Calculated properties

bare W(110) versus AlN(0001), with NH2 on three in four of the top Al atoms and NH3 on the rest, initial uptake of tetrakis(dimethylamido)hafnium with no inhibitor, precursor at 10 Pa | transition-state theory on r2SCAN+rVV10 (no better than guessing on published processes) (remark: this method missed its lab check on sticking probabilities; first steps on ideal surfaces, not a film's selectivity; this approach missed its lab check on selectivity; uptake on W(110) may be too high) | log10 uptake rate on W(110) minus log10 uptake rate on AlN at 150 °C 8.2 | log10 uptake rate on W(110) minus log10 uptake rate on AlN at 250 °C 8.2 | log10 uptake rate on W(110) minus log10 uptake rate on AlN at 350 °C 8.2